Calculated properties

SrBaNI (space group P6_3mc, #186) by PBEsol+D3 → computed minimum vertical band gap 1.769 eV
mercury bismuth fluoride HgBi2F8 (space group C2/m, #12) by BLYP+U → computed minimum vertical band gap 3.320 eV